First-principles data

DFT (r2SCAN) gives orthorhombic Ag5 Al2 La1 (Immm) an unscreened Drude plasma frequency ħω_p of 5.06 eV, a minimum unscreened plasma energy over polarizations of 4.53 eV, a lowest plasmon frequency of 9.12 eV, a negative of the ratio of the real to the imaginary part of the permittivity at 633 nm of 1.2, a solar absorptance αs (opaque) of 29 % and a VLT (10 nm film) of 37 %.
DFT (r2SCAN) gives MnRhPtZn (F-43m) a shortest Mn–Pt bond length of 2.63 Å, a shortest Mn–Rh bond length of 2.63 Å and a shortest Rh–Zn bond length of 2.63 Å.
DFT (r2SCAN) predicts that orthorhombic Cu2 Sn1 Y2 (Cmmm) has a total DOS at the Fermi energy calculated with SOC of 0.71 per eV per atom.
DFT (r2SCAN) predicts that YAg4Zn (C2/m) has a hyperbolic bandwidth of 0.00 eV and an average imaginary part of the interband relative permittivity (800–2500 nm) of 41.
r²SCAN+U predicts that Ag3PuI2Cl6 (C2/m) has a N_4d(EF) of Ag in states/(eV·Ag atom) of 0.58, a N_6d(EF) of Pu in states/(eV·Pu atom) of 0.076, a N_5f(EF) of Pu in states/(eV·Pu atom) of 0.38, a N_5p(EF) of I in states/(eV·I atom) of 1.18 and a N_3p(EF) of Cl in states/(eV·Cl atom) of 0.18.
r²SCAN+rVV10 predicts that tetragonal Br6 Ge1 K4 (P4/mnc) has an occupied Br 4p band centre relative to the VBM of -2.10 eV.
r²SCAN+rVV10 predicts that monoclinic Cs2 Pa1 S6 U2 (C2/m) has an electron effective mass m* of 0.75 m_e.
DFT (r2SCAN) predicts that tetragonal Ba1 Nb2 O6 Ta2 (P4/mmm) has an average imaginary part of the interband relative permittivity (800–2500 nm) of 5.7.